First-principles data

| formula | case | method | mean Born effective charge on Hf atoms [e] | mean Born effective charge on Zr atoms [e] | mean Born effective charge on O atoms [e] | mean Born effective charge on S atoms [e] |
|---|---|---|---|---|---|---|
| tetragonal P42/nmc phase of Hf₀.₅Zr₀.₅O₂ with sulfur on 1.56% of the anion sites | fully relaxed, single Hf₁₆Zr₁₆O₆₃S SQS | r2SCAN+rVV10 | 5.31 | 5.37 | -2.68 | -1.99 |